Computed values

[PBEsol] Ti6IrBi in Pm-3, at 6 GPa: volume = 16 A^3/atom
[HSE06] Bi2Se3 in P31c, +1% biaxial strain in the (10-10) plane (remark: doubtful): reciprocal of the direction-averaged inverse hole effective mass = 0.518 m_0; vs experiment: unstrained Bi2Se3 (R-3m): hole mass = 0.12 m_e
[PBEsol+DMFT] Mn2Ge in P63/mmc, +2.25% biaxial strain in the (0001) plane: largest screened d-shell local moment in the paramagnetic phase = 2.818 Bohr magnetons, maximum instantaneous local moment of a d shell = 3.150 Bohr magnetons
[optPBE-vdW] Hg2BeSTe2 in I-4m2: lowest Γ-point phonon frequency excluding acoustic modes (imaginary reported as negative) = 18.41 cm⁻¹